BaMnCl<sub>6</sub> (C2/c) / r2SCAN+U+rVV10 / net moment: 0.4 μB/atom